Simulation summary

Compound	System	Method	Remark	Isotropic HFCC (75As) of the atom with the largest spin population, charge state -1 [MHz]
a regular As-As bond near the interface of Al2O3 on As-terminated GaAs(001)	1.5 Å into the GaAs from interface 2, the lower As-terminated (001) face of GaAs against Al2O3, at a site bonded to 1 Al + 1 As + 2 Ga	HSE06	one site in one model; a charge may be bound only by the small cell; this method missed its lab check	593.0